Calculated properties

Formula & Space group & System & Theory & Remark & Result & experimental value \\
\hline
TaN & P6$_{3}$/mmc & - & PBEsol & - & E$_{f}$ -1.49 eV/atom & TaN (hexagonal): formation enthalpy = -251 kJ/mol (298 K) \\
Sn$_{2}$Mg$_{5}$O$_{7}$ & C2/m & - & optB86b-vdW & doubtful & directional harmonic mean hole mass ⟨1/m$_{h}$*⟩⁻¹ 1.313 m₀ & - \\
Ge2Si3 & Cm & at 3 GPa & PBE & - & atomic volume 21.0 A^3/atom & - \\
AlP & R$\bar{3}$m & on the lattice of GaP & PET-OMat-S+D3(BJ) (machine-learned potential) & - & polycrystalline shear modulus in the Voigt-Reuss-Hill approximation 41.39 GPa; aggregate Young's modulus Y (VRH) 107.0 GPa; second-order elastic constant C$_{11}$ 147.1 GPa; second-order elastic constant C$_{12}$ 60.49 GPa; second-order elastic constant C$_{13}$ 45.62 GPa; second-order elastic constant C$_{33}$ 175.8 GPa & - \\
anatase TiO$_{2}$ & - & +2.4% biaxial strain in the (001) plane, other dimensions held & PET-OMAD-S (machine-learned potential) & - & elastic strain energy 18.62 meV atom⁻¹; mean biaxial stress (tension positive) 10.23 GPa & - \\
InSc$_{3}$N$_{4}$ & Pm$\bar{3}$m & at 10 GPa & LDA & - & atomic volume 10.8 A^3/atom & - \\
NbRu2Co & P4/mmm & - & WC & - & theoretical band-gap energy 0.00 eV & - \\
MoSi2-type Al$_{2}$Os & - & +1.6% biaxial strain in the (001) plane, other dimensions held & r²SCAN & - & theoretical direct gap E$_{g}$,dir 1.350 eV & - \\